Calculated properties

Calculations on the (100) surface of Hf7Zr3 (Immm) (9.6 Å film) with HSEsol yield a WF of 4.27 eV.
With r²SCAN+SOC, we obtain for a neutral Sn vacancy defect (5-fold site) in Au<sub>2</sub>CuSn<sub>4</sub> (C2/m) (cell size N<sub>atoms</sub> = 28) a N(E) within ~0.4 eV of E<sub>F</sub> of 0.386 states/eV per atom.
With WC, we obtain for a neutral Pt vacancy defect in Pt<sub>2</sub>Ta (Immm) (cell size N<sub>atoms</sub> = 27) a N(E) within ~0.4 eV of E<sub>F</sub> of 0.551 states/eV per atom.
With r²SCAN, we obtain for a neutral Te vacancy (next to 3 Co and 2 Nb) in NbCo2Te3 (P21/m) (24-atom cell, from the pure elements) (remark: doubtful: it includes the strain energy of another functional's geometry) a formation enthalpy of 2.40 eV.
Calculations on the (010) surface of Sr2CoReO6 (P21/c) (5.5 Å film) with GGA-PBEsol (remark: not the ground state; doubtful) yield a surface energy of 0.91 J m⁻².
With r²SCAN, we obtain for the (101) surface of Mg2Au3Bi (P4/mmm) (12.7 Å film) a N(E) within ~0.2 eV of E<sub>F</sub> of 0.407 states/eV per atom.
Calculations on AuCuF6 (R-3) with PET-MAD-S 1.6+D3(BJ) (machine-learned potential) yield a stiffness matrix element C44 of 30.09 GPa, a ν<sub>H</sub> of 0.198, a longitudinal sound velocity v<sub>l</sub> (polycrystalline) of 2.969 km s⁻¹, a S-wave velocity of the polycrystalline material of 1.822 km s⁻¹ and a Debye characteristic temperature from elastic data of 253.9 K.
Calculations on the (110) Pd<sub>8</sub>Te surface (I4/mmm) (11.7 Å thin film) with HSE yield a N(E) within ~0.2 eV of E<sub>F</sub> of 0.702 states/eV per atom.